* Hf₃SiO₈ [C2/m], (010) plane strained biaxially by -1%: PBE longest O bond length in the first coordination shell 2.112 angstrom, perpendicular strain ε⊥ along the (010) normal 0.623 %
* Li₃Cu₄NbO₈ [C2/m], +1.2% strain applied along the [001] axis: PBEsol longest O bond length in the first coordination shell 2.205 angstrom, avg. transverse strain εT -0.356 %
* monoclinic ZrO2 [P21/c], -0.5% biaxial strain in the (010) plane: PBE longest O bond length in the first coordination shell 2.289 angstrom, perpendicular strain ε⊥ along the (010) normal 0.421 %
* GeSi₃O₈ [C2], (001) plane strained biaxially by -2.25%: PBEsol longest O bond length in the first coordination shell 1.743 angstrom